Crystal & Space group & Case & Theory & Remark & Result \\
\hline
TaWSe$_{4}$ & P$\bar{6}$m2 & $\mathrm{W_{Se}}$[0] (next to 3 W), 24-atom cell, from the pure elements & rev-vdW-DF2 & - & E$_{f}$ 5.05 eV \\
SrMgAl$_{4}$ & P6/mmm & - & vdW-DF2 & - & density of states N(E) averaged over approximately E$_{F}$ ± 0.4 eV 0.492 states/eV per atom \\
(100)-oriented FePd$_{3}$Cu surface & Cmcm & 7.8 Å film & HISS & - & work function 4.80 eV \\
Ba$_{2}$SrCa & F$\bar{4}$3m & $\mathrm{Cd_{Ca}}$, 1 in 8 & PET-OMat-S (machine-learned potential) & - & substitution energy -0.08 eV \\
PdSn$_{5}$ & Fmmm & $\mathrm{Ga_{Sn}}$ (site 1 of 3), 1 in 20 & DFT-LDA & - & density of states N(E) averaged over approximately E$_{F}$ ± 0.4 eV 0.417 states/eV per atom \\
(001)-oriented KGeTe$_{3}$ surface & P$\bar{1}$ & 13.0 Å film & N12 & - & valence band maximum below the vacuum level 3.54 eV \\
ScSiTe$_{3}$ & P$\bar{3}$1m & - & r²SCAN+rVV10 & - & average electron effective mass 0.52 m₀ \\
V4Pt & R-3m & (10-11) surface, 3.5 Å film & TASK & - & work function 3.37 eV \\
LaInF$_{6}$ & Fm$\bar{3}$m & $\mathrm{O_{F}}$, 1 in 24 & r2SCAN meta-GGA & - & substitution energy 4.42 eV \\
germanium monophosphide & P$\bar{3}$m1 & two-dimensional structure, 1 layer & rev-vdW-DF2 & - & directional harmonic mean hole mass ⟨1/m$_{h}$*⟩⁻¹ 4.978 m₀ \\
(100)-oriented NaAuI$_{3}$ surface & C2/m & 11.0 Å film & TPSS & - & EA 5.13 eV \\
Ag$_{8}$CuIn$_{3}$ & P3m1 & $\mathrm{Ag_{Cu}}$[0], 48-atom cell, from the pure elements & DFT-LDA & doubtful: it includes the strain energy of another functional's geometry & E$_{f}$ -0.93 eV \\